r2SCAN+rVV10 run on bare TiN(100) slab, reaction Ru(EtCp)2 → C14H17Ru* + H* (by C-H scission, on the surface's metal atoms; Ru(EtCp)2 = bis(ethylcyclopentadienyl)ruthenium) at a full inhibitor layer of 1,3-dimethylimidazol-2-ylidene (bound by IMe → C5H7N2* + ½ H2; 3.4 per nm²), less one molecule per cell,, 1.78 nm² cell (remark: an unconfirmed saddle) finished: transition-state Bader charge of the reacting C atom = -0.33 e, transition-state Bader charge of the reacting H atom = 0.29 e
r2SCAN with a full core hole run on amorphous 5:1:3 indium-gallium-zinc oxide, O atom (neighbours Zn at 1.98 Å (which has 4 O), Zn at 1.99 Å (4 O), In at 2.24 Å (6 O), In at 2.38 Å (6 O)), defect-free, quenched sample 1, 1 eV broadening, energy scale calibrated to ZnO's measured peak (remark: not checked against measurements; a learned potential made the glass) finished: O K-edge absorption cross section at the 1st of 4 peaks = 0.92 Mb, X-ray absorption cross-section σ at the 2nd of 4 O K-edge peaks = 0.90 Mb, absolute height of the 3rd of 4 oxygen K-edge absorption peaks = 0.85 Mb, σ_peak (O K-edge, peak 4 of 4) = 0.40 Mb
HSE06 hybrid DFT run on wurtzite ZnO (space group P6_3mc), V_O-N_O, charge +2, spin 1/2, about Cs symmetry, nucleus: N with 4 Zn at 1.88 to 2.07 Å, part of the defect and with the most spin finished: a_iso(¹⁴N) = 20.4 MHz, ¹⁴N dipolar HFCC A_dip (A∥ = A_iso + 2A_dip) = 31.9 MHz, ¹⁴N nuclear quadrupole coupling constant = 5.20 MHz, quadrupolar asymmetry parameter η_Q = 0.08, Voronoi spin population of the atom = 0.694 electrons, integrated s spin density inside the atomic PAW sphere = 0.016 electrons
RPBE//rev-vdW-DF2 run on cyclo[C(CH2CH3)(O)CCCHCH]* → cyclo[C(CH2CH3)(O)CCCCH]* + H* on Ru(10-15) (remark: not checked against measurements) finished: surface reaction energy ΔE, each adsorbate in its own cell = 0.09 eV
LDA on r2SCAN+rVV10 geometries run on unsupported 8-cation-layer slab model of the (0001) surface of α-Al2O3 (corundum, R-3c), indexed on a 4.8 × 4.8 × 13.0 Å cell, with 1 H2O taken up on each face per 20 Å² cell (remark: not checked against measurements) finished: energy relative to bulk corundum (α phase, R-3c) and isolated H2O at 0 K = 86.2 meV per cation
LAK on r2SCAN geometries run on reduced-density amorphous InGaZnO4 (ρ = 5.53 g cm⁻³), O atom (bonded to 2 In and 1 Zn at 1.89 to 2.05 Å), defect-free, quenched sample 6 (remark: such values missed their lab check; a learned potential made the glass) finished: ¹⁷O QCC (C_Q) = 4.45 MHz
r2SCAN+rVV10 run on O-deficient orthorhombic Pca2_1 HfO2 with uncompensated vacancies on 3.12% of the O sites, clamped to the polar phase's (001) plane at 0% biaxial strain, in its own lowest orientation, Hf32O62 cell finished: average Bader charge per Hf atom = 2.65 e, average Bader charge per O atom = -1.37 e
rev-vdW-DF2 run on Al(N(CH3)3)* dissociating to Al* + N(CH3)3* on RhAl(110) terminated by both Al and Rh (remark: this method missed its lab check) finished: transition-state energy relative to the adsorbed reactant = 1.06 eV
HSE06 on r2SCAN+rVV10 geometries run on monolayer GeSe (SnS type), at -2% strain along the zigzag axis with the other axis held, uniform polarization reversal at fixed lattice (remark: not checked against measurements; not at this method's own saddle) finished: transition barrier between opposite polarization states = 380.97 meV per 4-atom cell
transition-state theory on r2SCAN+rVV10 run on single Ni atom adsorbed at a close-packed step of Mo(110) (remark: this method missed its lab check on barriers; the slab's magnetism may be an artefact) finished: Γ_hop per path for step descent at 25 °C = 0.0082 s⁻¹, Γ_hop per path for step descent at 100 °C = 6.3 s⁻¹, Γ_hop per path for step descent at 250 °C = 12000 s⁻¹, Γ_hop per path for step descent at 400 °C = 810000 s⁻¹
LC-ωPBE-D3(BJ)/SMD//B3LYP-D4 run on wet-etch reaction in which aqueous HF2⁻ breaks the Ge-Ge bond of germanium modeled as a GeF3-GeH3 cluster, 3 further explicit waters, etchant at 1 mol/L, associative path (remark: this method missed its lab check) finished: ΔG(TS4) vs. separated reactants (2 H transfers, 25 °C) = 137.9 kJ mol⁻¹, free energy of the product complex with respect to the isolated reactants at 25 °C = -3.8 kJ mol⁻¹
LAK run on Zr3Rh5 (space group Cmcm), r2SCAN structure, axes b < c < a finished: Fermi velocity averaged over the Fermi surface = 3.91 ×10⁵ m/s
r2SCAN meta-GGA run on amorphous 2:1:2 indium-gallium-zinc oxide, Ga atom (bonded to 4 O; 3.68 Å from the defect) at an O vacancy (charge +2; the missing O was bonded to 3 In; nearest metals In at 2.5 Å, In at 2.5 Å, In at 2.5 Å, In at 3.3 Å and Zn at 3.4 Å) (remark: not checked against measurements; a learned potential made the glass; includes a lasting rearrangement of the glass; without the cell's charged background, about 0.2 eV higher per unit of positive charge; with the core hole its sign may differ) finished: initial-state Ga 1s core-level binding energy shift relative to the Ga average in the defect-free film = 0.09 eV, ΔE_B(Ga 1s, initial state) with respect to the same site in the defect-free cell = -0.04 eV
r2SCAN meta-GGA run on β-Si3N4, point defect H_i, in the lowest form on its migration path (remark: not checked against measurements) finished: lowest principal value of the elastic dipole tensor for q = -1, E_F = E_VBM (positive = expansive) = 2.9 eV, median eigenvalue of P_ij for q = -1 and E_F = E_v (positive = lattice expansion) = 5.0 eV, most positive principal value of the elastic dipole tensor for charge state -1, Fermi level pinned at the VBM (positive for an expansive defect) = 12.4 eV
r2SCAN meta-GGA run on amorphous 1:3:2 indium-gallium-zinc oxide, O atom (bonded to 1 In, 2 Ga and 1 Zn; 3.13 Å from the defect) at interstitial H (charge -1; as H on metal; nearest metals Zn at 1.7 Å, Zn at 2.1 Å, Ga at 2.5 Å, In at 3.2 Å and Zn at 3.4 Å) (remark: such values missed their lab check; a learned potential made the glass; usually not the lowest form at this charge) finished: ¹⁷O QCC (C_Q) = -2.86 MHz, η_Q = 0.69
ωB97M-V//ωB97X-D3(BJ) run on gaseous WCp(CO)(NO), name: carbonyl(cyclopentadienyl)(nitrosyl)tungsten (remark: not checked against measurements) finished: vertical detachment energy (VDE) of the anion = 1.94 eV
r2SCAN+rVV10 run on non-crystalline SiO2 carrying 4.1 OH per nm² of surface, C atom (in C16H41HfN4; bonded to 2 H, N and C; C-N 1.49 Å, C-C 1.51 Å; one of 3 alike) of reacted Hf(NEt2)4 (turned into C16H41HfN4 (with H from the slab, on O)), coverage 0.34 per nm² (remark: one small patch, and a learned potential made the glass; the surface is metastable, as it has a lower form; other products may be lower) finished: min. C-H bond distance = 1.09 Å, longest C-H bond distance = 1.10 Å, z coordinate relative to the highest non-hydrogen atom of the slab without adsorbate = 3.4 Å
r2SCAN meta-GGA run on amorphous In-Zn-O with In:Zn = 1:1, Zn atom (bonded to 5 O; 3.64 Å from the defect) at an O vacancy (charge 0; the missing O was bonded to 3 In and 1 Zn; nearest metals In at 2.0 Å, In at 2.4 Å, Zn at 2.6 Å, In at 2.8 Å and Zn at 3.4 Å) (remark: not checked against measurements; a learned potential made the glass; with the core hole its sign may differ) finished: initial-state Zn 1s core-level binding energy shift relative to the Zn average in the defect-free film = 0.01 eV, ΔE_B(Zn 1s, initial state) with respect to the same site in the defect-free cell = 0.18 eV
B2GP-PLYP-D3(BJ)//ωB97X-D3(BJ) run on cleavage of the Fe(CO)2–H bond in gas-phase FeH(CO)2 (remark: not checked against measurements; the double hybrid and the other functionals disagree; a ground state's spin is unsure; spin-contaminated) finished: bond dissociation energy at 0 K = 1.60 eV
DFT (PBEsol) run on Hf-substituted perovskite BaTiO3 (3 Hf on Ti sites per 8 formula units), one quasi-random cell, stress-free, space group Cm, pseudocubic axes a ≤ b ≤ c (remark: not checked against measurements; the cell is polar, so this may be a frozen ferroelectric's response; includes local shifts around the defects) finished: point-charge polarization with formal ionic charges = 16.9 μC cm⁻²
a collision-limit estimate on ωB97M(2)//PBE0-D3(BJ) with Lindemann falloff run on gas-phase reaction CH3N(CH3)CHO → CH3N(CH3)CO + H (remark: not checked against measurements) finished: log10 of the upper limit to the rate constant in s⁻¹ at 300 °C in 100 Pa of N2 = -18.9
ωB97M-V//PBE0-D3(BJ) run on gaseous NBr2 finished: ground-state multiplicity = 2
transition-state theory on PBEsol run on one adsorbed Rh atom at a B-type step (triangular microfacet) of Rh(111) with an alternating Rh–Sb step edge (remark: the same calculation in r2SCAN+rVV10 missed its lab check on barriers; the adatom is metastable, as it's lower once it enters or rearranges the surface; the added element's arrangement is assumed) finished: rate constant k(25 °C) per path for terrace hops = 5.3e+08 s⁻¹, rate constant k(100 °C) per path for terrace hops = 2.8e+09 s⁻¹, rate constant k(250 °C) per path for terrace hops = 1.9e+10 s⁻¹, rate constant k(400 °C) per path for terrace hops = 5.3e+10 s⁻¹
scalar-relativistic LDA run on isolated system of one neutral manganese atom and one neutral xenon atom, lowest electronic state found, head-on collision, by centre-of-mass energy (remark: not checked against measurements) finished: internuclear separation at closest approach for E = 1000 eV = 0.619 Å, internuclear separation at closest approach for E = 3000 eV = 0.4431 Å